## amorphous In-Zn-O with In:Zn = 2:1, In atom (bonded to 5 O; 2.53 Å from the defect) at an O vacancy with one H 3.8 Å away (charge -1; as H on metal; the missing O was bonded to 3 In and 1 Zn; the metals nearest to the vacant site are Zn at 1.8 Å, In at 1.8 Å, In at 2.2 Å, Zn at 2.9 Å and In at 3.2 Å)
r²SCAN results
remark: such values missed their lab check, which had only other elements; a learned potential made the glass; it may ionize in a larger cell; metals trap two of the electrons, and in HSE06 such forms are almost never as stable as charge +1; the sign means little, as η is near 1
quadrupole coupling C_Q of ¹¹⁵In: 69 MHz
field-gradient asymmetry η: 0.94

## bare Rh(111), ordered monolayer of the phosphonic acid C6H2F5O3P (R-PO(OH)2 → RPO3H* + ½ H2, R = pentafluorophenyl), 3.22 molecules per nm², 2 per cell
rev-vdW-DF2 results
remark: not checked against measurements
reaction energy per molecule (from the uncoated surface and the gas, negative if favourable): -1.82 eV
reaction energy per area (from the uncoated surface and the gas, negative if favourable): -5.9 eV/nm²
work function of the uncoated surface: 5.45 eV

## cubic BAs, Si on the As site paired with the H interstitial (Si_As–H_i), charge 0, Cs symmetry, local vibrational mode: the 4th highest of 9
r²SCAN results
share of the mode's kinetic energy (on a B 2.00 Å from the defect's Si): 0.29
share of the mode's kinetic energy (on a B 1.98 Å from the defect's Si, the higher in share of 2 such): 0.24
share of the mode's kinetic energy (on a B 1.98 Å from the defect's Si, the lower in share of 2 such): 0.22
share of the mode's kinetic energy (on the defect's Si): 0.17

## gas-phase protolytic ligand exchange between In(CH3)3 and (CH3)3CNH2 forming In((CH3)3CNH)(CH3)2 and CH4
ωB97X-D3(BJ) results
activation entropy at 298 K and 1 bar (from separated reactants, singlet path): -185.6 J/(mol K)
zero-point contribution to the activation enthalpy (from separated reactants, singlet path): -6.7 kJ/mol

## adsorbate-free Co (0001) facet, C atom (bonded to O, and to 3 Co of the surface) of intact adsorbed CO, surface coverage 1.19 nm⁻²
PBEsol ΔSCF on r2SCAN+rVV10 geometries results
remark: not checked against measurements
core-level C 1s binding-energy shift (relative to C bonded to O in gaseous CO, after adding the adsorbate-free surface's work function): -5.97 eV

## amorphous In-Ga-Zn oxide (In:Ga:Zn = 2:1:2), O atom (bonded to 1 Ga and 3 Zn; 2.91 Å from the defect) at an O vacancy with one H 3.5 Å away (charge -1; as H on metal; the missing O was bonded to 1 In, 1 Ga and 1 Zn; the metals nearest to the vacant site are Zn at 1.7 Å, In at 1.9 Å, In at 2.4 Å, Zn at 3.3 Å and In at 3.4 Å)
r²SCAN results
remark: not checked against measurements; a learned potential made the glass; it may ionize in a larger cell; metals trap two of the electrons, and in HSE06 such forms are almost never as stable as charge +1; without the cell's charged background, about 0.2 eV higher per unit of positive charge; with the core hole its sign may differ
initial-state O 1s binding-energy shift (relative to its element's mean in the defect-free film): 0.47 eV
initial-state O 1s binding-energy shift (relative to the same atom without the defect): -0.04 eV

## Mo [Im-3m, No. 229], O_i–O_i defect pair, 108-site cell, pair separation 2.45 Å, no common host neighbours, 4 Mo neighbours per O
PBEsol on rescaled r2SCAN geometries results
remark: not checked against measurements; the interaction reaches far, so further shells and periodic images may matter
binding energy (positive if they attract): 0.868 eV

## substitutionally Si-doped Zn2SnO4 (P4122) (6.25% of Zn sites, 1.5×10²¹ cm⁻³), neutral dopants periodically arranged on sites of symmetry 2 with 4-fold oxygen coordination, undoped lattice constants from r2SCAN, SOC omitted
HSE06 on r2SCAN geometries results
remark: not checked against measurements; another form is close in energy, and other methods may prefer it
Fermi level above the conduction band edge (undoped host with as many electrons in jellium): 2.069 eV

## an As vacancy near the interface of Al2O3 on In-terminated InAs(001), 2.0 Å into the InAs from interface 1, the upper cation-terminated (001) face of InAs against Al2O3, at a site bonded to 4 In
HSE06 results
remark: one site in one model; the defect moves or rebonds away from this site; a charge may be bound only by the small cell; this method missed its lab check
isotropic In-115 hyperfine coupling of the atom with the most spin (charge state 0): 2143.0 MHz

## vacancy-compensated Ga-doped Pca2₁ ZrO2, Ga on 6.25% of cation sites and vacancies on 1.56% of O sites, lattice-matched to the polar phase's (001) plane under -2% biaxial strain, own minimum-energy orientation, cation disorder from a single Zr30Ga2O63 SQS
HSE06 on r2SCAN+rVV10 geometries results
remark: not checked against measurements
theoretical band gap (counting any defect levels): 5.13 eV

## amorphous mixed oxide of indium, gallium and zinc in the atomic proportions 2:3:1, Ga atom (bonded to 4 O; 3.86 Å from the defect) at an O vacancy with one H 3.4 Å away (charge -1; as H on metal; the missing O was bonded to 2 In, 1 Ga and 1 Zn; the metals nearest to the vacant site are In at 1.5 Å, In at 1.8 Å, In at 2.6 Å, In at 2.8 Å and Ga at 3.4 Å)
LAK on r2SCAN geometries results
remark: such values missed their lab check; a learned potential made the glass; metals trap two of the electrons, and in HSE06 such forms are almost never as stable as charge +1
quadrupole coupling C_Q of ⁷¹Ga: -19.5 MHz

## amorphous In-Ga-Zn oxide (In:Ga:Zn = 3:1:1), O atom (bonded to 2 In and 1 Zn; 2.31 Å from the defect) at an O vacancy holding one H (charge +1; as H on metal; the missing O was bonded to 2 In and 2 Zn; nearest metals Zn at 1.5 Å, In at 2.2 Å, In at 2.3 Å, Zn at 2.3 Å and Zn at 3.4 Å)
HSE06 on r2SCAN geometries results
remark: such values missed their lab check; a learned potential made the glass
quadrupole coupling C_Q of ¹⁷O: 5.36 MHz